Calculations on a substitutional Sb impurity at the Ge site (site 5 of 5) in ordered Sn0.3125Ge0.3125Si0.375 (P3m1) (1 in 15) with PBEsol (remark: doubtful: the moment doesn't fit the electron count, so bands are partly filled on this k-mesh) yield a total spin moment m_s of the cell of 0.587 Bohr magnetons and a largest single-site spin moment (m_max) of 0.026 Bohr magnetons. With PBEsol, we obtain for a neutral missing Pt atom in Sn3PtS4Se4 (P3m1) (48-atom cell) (remark: doubtful: the moment doesn't fit the electron count, so bands are partly filled on this k-mesh) a total spin moment m_s of the cell of 1.08 Bohr magnetons and a largest single-site spin moment (m_max) of 0.141 Bohr magnetons. Calculations on a substitutional Pb impurity at the Na site (4-fold site) in Na2Ga2O2SSe (Pm) (1 in 8) with PBEsol yield a total spin moment m_s of the cell of 0.993 Bohr magnetons and a largest single-site spin moment (m_max) of 0.228 Bohr magnetons. Calculations on a neutral missing Ga atom (site 2 of 2) in Ga2B3N5 (Cm) (30-atom cell) with r²SCAN yield a total spin moment m_s of the cell of 3.001 Bohr magnetons and a largest single-site spin moment (m_max) of 0.518 Bohr magnetons.